{"compound": "Sn3SrO4", "space_group": "P-62c, no. 190", "system": "(21-30)-oriented surface", "method": "r2SCAN meta-GGA", "surface energy σ [J m-2]": 0.46}
{"compound": "NbTaAs2", "space_group": "Imm2, no. 44", "system": "(114)-oriented surface", "method": "r2SCAN+rVV10", "surface energy σ [J m-2]": 2.45}
{"compound": "Ga4BeS7", "space_group": "Imm2, no. 44", "system": "(172)-oriented surface", "method": "r2SCAN meta-GGA", "surface energy σ [J m-2]": 0.60}
{"compound": "InCa3Te4", "space_group": "Pm-3m, no. 221", "system": "(100)-oriented surface", "method": "r2SCAN meta-GGA", "surface energy σ [J m-2]": 0.32}
{"compound": "VSc2C2", "space_group": "P-3m1, no. 164", "system": "(0001)-oriented surface", "method": "r2SCAN meta-GGA", "surface energy σ [J m-2]": 1.28}
{"compound": "LiThSb2", "space_group": "I4/mmm", "system": "(105) surface", "method": "r2SCAN+rVV10", "surface energy σ [J m-2]": 0.88}
{"compound": "BiSn2Rh3", "space_group": "P6/mmm, no. 191", "system": "(11-22)-oriented surface", "method": "r2SCAN meta-GGA", "surface energy σ [J m-2]": 1.32}
{"compound": "GeAs4", "space_group": "R-3m, no. 166", "system": "(0001)-oriented surface", "method": "r2SCAN+rVV10", "surface energy σ [J m-2]": 0.26}
{"compound": "TaMo3", "space_group": "P4/mmm", "system": "(102) surface", "method": "r2SCAN meta-GGA", "surface energy σ [J m-2]": 3.04}
{"compound": "Sn2Se3", "space_group": "Pnma, no. 62", "system": "(103)-oriented surface", "method": "r2SCAN+rVV10", "surface energy σ [J m-2]": 0.27}
{"compound": "AgCd2InSb4", "space_group": "Pc", "system": "(001) surface", "method": "r2SCAN meta-GGA", "surface energy σ [J m-2]": 0.34}
{"compound": "Ag2Li4Te3", "space_group": "P-3m1, no. 164", "system": "(01-12)-oriented surface", "method": "r2SCAN+D4", "surface energy σ [J m-2]": 0.37}